Computed values

LuZr₂As₃ (P3̄m1) by r²SCAN -> ρ 7.65 g/cm³, decomposition energy ΔEd (compound minus competing phases) 28 meV per atom, cohesive energy per atom 5.48 eV per atom, density of states at the Fermi energy 0.30 per eV per atom
Na₂Ba₇Si₂S₇ (P31m) by r²SCAN -> ρ 3.80 g/cm³, decomposition energy ΔEd (compound minus competing phases) 43 meV per atom, cohesive energy per atom 4.44 eV per atom
Hf₂GeSeS₄ (R3m) by r²SCAN -> ρ 5.37 g/cm³, decomposition energy ΔEd (compound minus competing phases) 17 meV per atom, cohesive energy per atom 5.28 eV per atom
KCu₃Ni₃Ga(P₂O₇)₄ (P1) by r2SCAN+U -> ρ 4.03 g/cm³